First-principles data

unsupported 6-cation-layer (010) slab cleaved from ferroelectric o-HfO2 (Pca21), c as the polar axis, uptake of 1 HF per surface in a 26 Å² cell | HSE06 on r2SCAN+rVV10 geometries (remark: not checked against measurements; sensitive to the arrangement of H) | abs. face-to-face vacuum-level offset: 0.00 eV | Δ(E_vac − E_VBM) relative to the bare film (bulk VBM, mean of the two faces): 0.51 eV